DFT results

GdYO2Cl2 (space group P4mm) by r²SCAN => hole mass (in the ab plane) 1.5 m_e, hole mass (along c) 4.2 m_e
ZnCu₂SiSe₃S (space group Cm, #8) by r²SCAN => hole mass (at 8° from a) 0.57 m_e, hole mass (at 8° from the normal to the ab plane) 0.82 m_e, hole mass (along b) 1.1 m_e
Tl2Cu3RuF12 (space group C2/m) by r²SCAN => hole mass (at 6° from the normal to the ab plane) 14 m_e, hole mass (at 6° from a) 34 m_e, hole mass (along b) 46 m_e
O₂BiF₆ (space group P-1, #2) by r2SCAN+rVV10 => hole mass (at 6° from b) 39 m_e